Simulation summary

Compound, Symmetry, Functional, Remark, Result
baddeleyite-type niobium oxynitride, "P2₁/c, No. 14", DFT-r2SCAN, -, Wulff shape elongation 1.113; Wulff shape flatness 1.12; fraction of the Wulff shape covered by the predominant {hkl} family 34 %; ⟨γ⟩_Wulff 1.37 J m-2; 5 nm particle formation energy -1.875 eV atom⁻¹; degree of sphericity of the equilibrium crystal habit 0.91
SnHgS, "P2₁/m, No. 11", r²SCAN+rVV10, -, Wulff shape elongation 1.62; Wulff shape flatness 1.04; fraction of the Wulff shape covered by the predominant {hkl} family 25 %; ⟨γ⟩_Wulff 0.293 J m-2; 5 nm particle formation energy -0.190 eV atom⁻¹; degree of sphericity of the equilibrium crystal habit 0.91
Sc5HfN5, C2/m, r²SCAN+rVV10, -, Wulff shape elongation 1.03; Wulff shape flatness 1.03; fraction of the Wulff shape covered by the predominant {hkl} family 34 %; ⟨γ⟩_Wulff 1.665 J m-2; 5 nm particle formation energy -1.851 eV atom⁻¹; degree of sphericity of the equilibrium crystal habit 0.81
ZnAg₂GeTe₄, "I-4, No. 82", r²SCAN+rVV10, -, Wulff shape elongation 1.05; Wulff shape flatness 1; ⟨γ⟩_Wulff 0.43 J m-2; 5 nm particle formation energy -0.078 eV atom⁻¹; degree of sphericity of the equilibrium crystal habit 0.93; {001} Wulff area fraction 0.0 %
RbC₄O₃N₂H₄Cl, "P2₁/c, No. 14", DFT-r2SCAN, -, Wulff shape elongation 1.089; Wulff shape flatness 1.72; fraction of the Wulff shape covered by the predominant {hkl} family 30 %; ⟨γ⟩_Wulff 0.15 J m-2; 5 nm particle formation energy -0.782 eV atom⁻¹; degree of sphericity of the equilibrium crystal habit 0.86
V₃Ta₂Si, "P6₃/mmc, No. 194", DFT-r2SCAN, -, Wulff shape elongation 1.14; Wulff shape flatness 1; fraction of the Wulff shape covered by the predominant {hkl} family 31.2 %; ⟨γ⟩_Wulff 2.75 J m-2; 5 nm particle formation energy -0.066 eV atom⁻¹; degree of sphericity of the equilibrium crystal habit 0.97
Ta₃S₄, "P6₃/m, No. 176", r²SCAN+rVV10, -, Wulff shape elongation 1.21; Wulff shape flatness 1; fraction of the Wulff shape covered by the predominant {hkl} family 45 %; ⟨γ⟩_Wulff 1.08 J m-2; 5 nm particle formation energy -0.992 eV atom⁻¹; degree of sphericity of the equilibrium crystal habit 0.95
CuLa₄O₇, "C2/m, No. 12", r²SCAN+rVV10, -, Wulff shape elongation 1.1; Wulff shape flatness 1.1; fraction of the Wulff shape covered by the predominant {hkl} family 50 %; ⟨γ⟩_Wulff 1.041 J m-2; 5 nm particle formation energy -3.135 eV atom⁻¹
IrSc₂O₆, "P4₂/mnm, No. 136", DFT-r2SCAN, -, Wulff shape elongation 1.44; Wulff shape flatness 1; fraction of the Wulff shape covered by the predominant {hkl} family 55 %; ⟨γ⟩_Wulff 1.19 J m-2; 5 nm particle formation energy -2.300 eV atom⁻¹; degree of sphericity of the equilibrium crystal habit 0.90
Ti₅CN₄, "R-3m, No. 166", DFT-r2SCAN, -, Wulff shape elongation 1; Wulff shape flatness 1.001; fraction of the Wulff shape covered by the predominant {hkl} family 100 %; ⟨γ⟩_Wulff 1.56 J m-2; 5 nm particle formation energy -1.626 eV atom⁻¹; degree of sphericity of the equilibrium crystal habit 0.81
CoLaSi₃, "I4mm, No. 107", r²SCAN+rVV10, -, Wulff shape elongation 1.18; Wulff shape flatness 1; fraction of the Wulff shape covered by the predominant {hkl} family 40 %; ⟨γ⟩_Wulff 1.566 J m-2; 5 nm particle formation energy -0.439 eV atom⁻¹; degree of sphericity of the equilibrium crystal habit 0.95
melilite-type MnSr₂Si₂O₇, -, r²SCAN+U+rVV10, -, Wulff shape elongation 1; Wulff shape flatness 1.28; fraction of the Wulff shape covered by the predominant {hkl} family 37 %; ⟨γ⟩_Wulff 1.21 J m-2; 5 nm particle formation energy -2.997 eV atom⁻¹; degree of sphericity of the equilibrium crystal habit 0.95
Sn₄Ac₂Sr₃, "P2₁/c, No. 14", r²SCAN+rVV10, -, Wulff shape elongation 1.04; Wulff shape flatness 1.011; fraction of the Wulff shape covered by the predominant {hkl} family 19 %; ⟨γ⟩_Wulff 0.90 J m-2; 5 nm particle formation energy -0.620 eV atom⁻¹
NbHf₂C₃, "P-3m1, No. 164", DFT-r2SCAN, -, Wulff shape elongation 1; Wulff shape flatness 1; fraction of the Wulff shape covered by the predominant {hkl} family 100 %; ⟨γ⟩_Wulff 1.69 J m-2; 5 nm particle formation energy -0.764 eV atom⁻¹; degree of sphericity of the equilibrium crystal habit 0.81
Ni2BiTe, P-6m2, r²SCAN+rVV10, with most of the surface rearranged, Wulff shape elongation 1; Wulff shape flatness 1.36; ⟨γ⟩_Wulff 0.76 J m-2; 5 nm particle formation energy 0.004 eV atom⁻¹; degree of sphericity of the equilibrium crystal habit 0.95
Nb₃TiC₄, "Cmmm, No. 65", DFT-r2SCAN, -, Wulff shape elongation 1; Wulff shape flatness 1.047; ⟨γ⟩_Wulff 1.61 J m-2; 5 nm particle formation energy -0.580 eV atom⁻¹; degree of sphericity of the equilibrium crystal habit 0.81
ZnZr₆N, "P-1, No. 2", DFT-r2SCAN, -, Wulff shape elongation 1.06; Wulff shape flatness 1.05; fraction of the Wulff shape covered by the predominant {hkl} family 13 %; ⟨γ⟩_Wulff 1.679 J m-2; 5 nm particle formation energy -0.257 eV atom⁻¹; degree of sphericity of the equilibrium crystal habit 0.95
ScPd8, I4/mmm, r²SCAN+rVV10, -, Wulff shape elongation 1.02; Wulff shape flatness 1; fraction of the Wulff shape covered by the predominant {hkl} family 48 %; ⟨γ⟩_Wulff 1.963 J m-2; 5 nm particle formation energy -0.184 eV atom⁻¹; degree of sphericity of the equilibrium crystal habit 0.95
ZrSc₂, "C2/m, No. 12", r²SCAN+rVV10, -, Wulff shape elongation 1.01; Wulff shape flatness 1.075; fraction of the Wulff shape covered by the predominant {hkl} family 18 %; ⟨γ⟩_Wulff 1.55 J m-2; 5 nm particle formation energy 0.293 eV atom⁻¹; degree of sphericity of the equilibrium crystal habit 0.95
Gd2Co7-type Co₇La₂, -, DFT-r2SCAN, -, Wulff shape elongation 1; Wulff shape flatness 1.13; fraction of the Wulff shape covered by the predominant {hkl} family 32 %; ⟨γ⟩_Wulff 1.25 J m-2; 5 nm particle formation energy 0.213 eV atom⁻¹; degree of sphericity of the equilibrium crystal habit 0.94
Ir₃Pr₂Ge₅, "Ibam, No. 72", DFT-r2SCAN, -, Wulff shape elongation 1.16; Wulff shape flatness 1.02; fraction of the Wulff shape covered by the predominant {hkl} family 16.8 %; ⟨γ⟩_Wulff 1.28 J m-2; 5 nm particle formation energy -0.617 eV atom⁻¹; degree of sphericity of the equilibrium crystal habit 0.95
Mo₂GaLiO₈, "P-1, No. 2", DFT-r2SCAN, -, Wulff shape elongation 1.408; Wulff shape flatness 1.3; fraction of the Wulff shape covered by the predominant {hkl} family 25 %; ⟨γ⟩_Wulff 0.37 J m-2; 5 nm particle formation energy -2.113 eV atom⁻¹; degree of sphericity of the equilibrium crystal habit 0.86
Pr₄C₂Br₅, "C2/m, No. 12", r²SCAN+rVV10, -, Wulff shape elongation 1.93; Wulff shape flatness 1.267; fraction of the Wulff shape covered by the predominant {hkl} family 41 %; ⟨γ⟩_Wulff 0.38 J m-2; 5 nm particle formation energy -1.503 eV atom⁻¹; degree of sphericity of the equilibrium crystal habit 0.82
Ti₅Ba₂O₉, "P4/mmm, No. 123", DFT-r2SCAN, -, Wulff shape elongation 1.13; Wulff shape flatness 1; ⟨γ⟩_Wulff 1.20 J m-2; 5 nm particle formation energy -3.020 eV atom⁻¹; degree of sphericity of the equilibrium crystal habit 0.92
NbZr₅C₆, "C2/m, No. 12", DFT-r2SCAN, -, Wulff shape elongation 1; Wulff shape flatness 1; fraction of the Wulff shape covered by the predominant {hkl} family 67 %; ⟨γ⟩_Wulff 1.62 J m-2; 5 nm particle formation energy -0.765 eV atom⁻¹; degree of sphericity of the equilibrium crystal habit 0.81
V₃N₂, "R-3c, No. 167", r²SCAN+rVV10, -, Wulff shape elongation 1.12; Wulff shape flatness 1; ⟨γ⟩_Wulff 2.66 J m-2; 5 nm particle formation energy -1.008 eV atom⁻¹; degree of sphericity of the equilibrium crystal habit 0.95
SnAgK, "I4/mmm, No. 139", r²SCAN+rVV10, -, Wulff shape elongation 1; Wulff shape flatness 2.49; fraction of the Wulff shape covered by the predominant {hkl} family 56 %; ⟨γ⟩_Wulff 0.376 J m-2; 5 nm particle formation energy -0.088 eV atom⁻¹; degree of sphericity of the equilibrium crystal habit 0.79
CuIn2PSe2, I-4m2, r²SCAN+rVV10, -, Wulff shape elongation 1; Wulff shape flatness 1.79; fraction of the Wulff shape covered by the predominant {hkl} family 34 %; ⟨γ⟩_Wulff 0.58 J m-2; 5 nm particle formation energy -0.348 eV atom⁻¹; degree of sphericity of the equilibrium crystal habit 0.865
Mg₂Sc₂C, "R-3m, No. 166", DFT-r2SCAN, -, Wulff shape elongation 1; Wulff shape flatness 1.22; fraction of the Wulff shape covered by the predominant {hkl} family 44 %; ⟨γ⟩_Wulff 0.98 J m-2; 5 nm particle formation energy -0.193 eV atom⁻¹; degree of sphericity of the equilibrium crystal habit 0.90
Bi₃Te₂Se₂, "C2/m, No. 12", r²SCAN+rVV10, -, Wulff shape elongation 1.08; Wulff shape flatness 1.09; fraction of the Wulff shape covered by the predominant {hkl} family 21 %; ⟨γ⟩_Wulff 0.315 J m-2; 5 nm particle formation energy -0.189 eV atom⁻¹; degree of sphericity of the equilibrium crystal habit 0.94
β-copper(II) selenide, -, r²SCAN+rVV10, with most of the surface rearranged, Wulff shape elongation 1.03; Wulff shape flatness 1; fraction of the Wulff shape covered by the predominant {hkl} family 29 %; ⟨γ⟩_Wulff 0.497 J m-2; 5 nm particle formation energy -0.092 eV atom⁻¹; degree of sphericity of the equilibrium crystal habit 0.92
ZnLiGe, "P-6m2, No. 187", r²SCAN+rVV10, -, Wulff shape elongation 1; Wulff shape flatness 1.4; fraction of the Wulff shape covered by the predominant {hkl} family 35 %; ⟨γ⟩_Wulff 0.88 J m-2; 5 nm particle formation energy -0.151 eV atom⁻¹; degree of sphericity of the equilibrium crystal habit 0.91